First-principles data

LDA gives a neutral Sb vacancy (next to 2 Al and 2 In) in In3Al2AsSb4 (space group C2) (30-atom cell, from the pure elements) (remark: doubtful: it includes the strain energy of another functional's geometry) an energy of formation of 3.20 eV. r²SCAN+SOC predicts that the W_{Ru}^{0} defect (site 2 of 8) in orthorhombic ordered W0.75Mo0.25Ru3 (space group Pmm2) (relative to the pure elements, supercell of 32 atoms) (remark: doubtful: it includes the strain energy of another functional's geometry) has an energy of formation of 0.56 eV.